Within r2SCAN ΔSCF on r2SCAN+rVV10 geometries, an N atom (in N2, which has no bond to the surface; bonded to N; one of 2 alike) of reacted N2O (split into N2 (with no bond to the surface) and O (on Si)) on H-terminated Si(110) (one H per top-layer Si atom) (coverage 0.80 per nm²) (remark: not checked against measurements; other products may be lower) is found to have an initial-state N 1s CLS vs N bonded to N in N₂O(g) of 0.02 eV.
gaseous Ti(SiH3)4 (name: tetrakis(silyl)titanium) was studied in binary-encounter-Bethe (BEB) theory on G0W0 levels//ωB97X-D3(BJ) (remark: not checked against measurements), where its peak total electron-impact ionisation cross-section equals 23.9 Å² and its electron energy at the ionization cross section maximum equals 58 eV.
Within transition-state theory with Eckart tunneling on ωB97M-V//ωB97X-D3(BJ), the gas-phase silylation reaction SnCl₂ + SiHCl₃ → Sn(SiCl₃)Cl + HCl (remark: not checked against measurements) is found to have a log10 of the reaction efficiency k/k_coll at 100 °C in the high-pressure limit of -24.7, a log10 of the reaction efficiency k/k_coll at 200 °C in the high-pressure limit of -20.6, a log10 of the reaction efficiency k/k_coll at 300 °C in the high-pressure limit of -17.9 and a log10 of the reaction efficiency k/k_coll at 400 °C in the high-pressure limit of -16.0.
The band of the antisymmetric C-H stretch of CH3 bonded to O (4 modes per cell) at the reacting site after the step O-Hf(OMe)3* → O-HfH(OMe)2* + H2C=O (earlier: Hf(OMe)4 monomer binds at O-H and loses OMe as MeOH) on α-cristobalite SiO₂(101) with a single-silanol density of 4.9 nm⁻² (1.6 nm² cell) was studied in GGA-PBEsol (remark: such values missed their lab check in r2SCAN+rVV10; another conformer than in r2SCAN+rVV10; the product may have lower forms), where its intensity-weighted average harmonic wavenumber equals 3005 1/cm.